First-principles data

monoclinic Rb₂AgAcBr₆ (P2₁/c)
functional: r2SCAN+rVV10
EFG V_zz (Ac): 3.42 ×10²¹ V/m²
asymmetry parameter η of the Ac EFG tensor: 0.14

C20H6F10N2 (P-1)
functional: r2SCAN+SOC
r2SCAN+SOC band gap: 1.94 eV

tetragonal FeNi₆Sb (P4/mmm)
functional: r²SCAN
n(Sb 5p) per atom summed over filled states: 3.6
E_F-referenced center of mass of the occupied Sb 5p partial DOS: -5.48 eV

BaMgAgAl (R3m)
functional: r²SCAN
interband part of Im ε(ω) at a photon energy of 3 eV: 10
interband part of Im ε(ω) at a photon energy of 5 eV: 3.1